DFT results

Formula; Space group; System; Functional; Remark; ω_max(Γ) [1/cm]
WCoAl5; P4/mmm, tetragonal; -; HSE06 hybrid DFT; without LO-TO splitting; 388
Ag5Y; P4/mmm; -; DFT (PBEsol); without LO-TO splitting; 158
Ge5SSe2Te2; I4mm; -; DFT (PBEsol); without LO-TO splitting; 249
Nb2CuGe; P4/mmm, tetragonal; -; r2SCAN meta-GGA; without LO-TO splitting; 273
LuAu4In; Cmmm, orthorhombic; -; PET-OMat-S (machine-learned potential); without LO-TO splitting; 133
Cs2TeS2; Cmc21; -; r2SCAN meta-GGA; without LO-TO splitting; 345
PbTiTeO6; P312, trigonal; -; SevenNet-0 (machine-learned potential); without LO-TO splitting; 617
Cs2AuH; R-3m, rhombohedral; -; DFT (PBEsol); without LO-TO splitting; 502
Ba2MgInZn2Ga4; C222; -1.5% biaxial strain in the (001) plane; DFT (PBEsol); without LO-TO splitting; 249
AgCoP; F-43m, cubic; cell parameters taken from RhCoP; MACE-MPA-0 (machine-learned potential); without LO-TO splitting; 382
Ba4As2BrI; R-3m; -; DFT-LDA; without LO-TO splitting; 172
Ta5V; Cmmm, orthorhombic; biaxial ε_∥ = +1.5%, (010) plane; r2SCAN meta-GGA; without LO-TO splitting; 218